{"compound": "Sn4CdSe2Te3", "space_group": "R3m", "method": "evGW0@r²SCAN", "calculated direct gap E_g,dir [eV]": 0.325}
{"compound": "Ba3SiS4O", "space_group": "R3m", "system": "at 2 GPa", "method": "HSE06", "calculated direct gap E_g,dir [eV]": 3.857}
{"compound": "BaSeCl", "space_group": "Immm", "method": "r2SCAN", "calculated direct gap E_g,dir [eV]": 1.946}
{"compound": "C3HBrTe3", "space_group": "P2_1/c", "system": "at 4 GPa", "method": "HSEsol+SOC", "calculated direct gap E_g,dir [eV]": 1.384}